Calculated properties

Crystal, Symmetry, Case, Functional, Remark, Result
NbTaV2O8, C2/m, -3% (100) biaxial strain, DFT-LDA, -, a 9.626 angstrom; unit-cell edge length b 5.700 angstrom; unit cell dimension c 4.504 angstrom; theoretical density 6.771 g/cm3; average nearest-neighbor distance 1.937 angstrom; d_min(O–first shell) 1.923 angstrom
ordered SnS0.5Se0.5, Pmn21, under 6 GPa pressure, rVV10, without LO-TO splitting, highest optical phonon frequency at Γ 252 cm⁻¹
PbMgLi2Ge2, R3m, -, DFT (PBE), -, V/N 23 Å³ per atom
α-zinc phosphide, P42/nmc, -, DFT (PBEsol), doubtful: the gap is so narrow that the bands may be inverted, orientationally averaged effective hole mass (harmonic average) 0.202 m₀
FeCu2SSe2, P3m1, uniaxially strained by +2% along [11-20], HSE06 hybrid DFT, -, net magnetic moment μ 0.4 Bohr magnetons per atom
Nb3CS2, P-3m1, -, DFT (PBEsol), -, density of electronic states g(E) within roughly 0.4 eV on either side of the Fermi level 0.712 states/eV per atom
Ni3Pt3Fe2, Cmmm, under 10 GPa pressure, DFT (PBE), -, density of electronic states g(E) within roughly 0.2 eV on either side of the Fermi level 0.830 states/eV per atom; spin polarization around the Fermi energy -54.64 %; largest single-site spin moment (m_max) 3.048 Bohr magnetons
PdCo3GeSi3, R3, -, r2SCAN meta-GGA, doubtful: it includes the strain energy of another functional's geometry, heat of formation -0.3 eV per atom